Simulation summary

We ran HSE06+D3 on Ga2TeSe (space group P-6m2) and found that its lattice constant a is 3.926 Å, its unit-cell parameter c is 16.67 Å, its crystallographic density Dx is 5.164 g/cc, its mean nearest-neighbour distance is 2.506 Å, its shortest Se–neighbor distance in the first coordination shell is 2.509 Å and its longest Se bond length in the first coordination shell is 2.509 Å.
When Au2HgSnTeSe3 (space group Cm) is calculated with r2SCAN+SOC, the density of electronic states g(E) within roughly 0.2 eV on either side of the Fermi level is 0.067 states/eV per atom.
We ran r2SCAN+D3(BJ) on AlNbO4 (aluminum niobate) (space group #65) and found that its formation energy per atom is -3.04 eV atom⁻¹.
When La3ScS6 (space group #156) is calculated with HSE06, the theoretical direct band gap is 2.835 eV and the hole effective mass (harmonic mean over directions) is 0.552 m₀.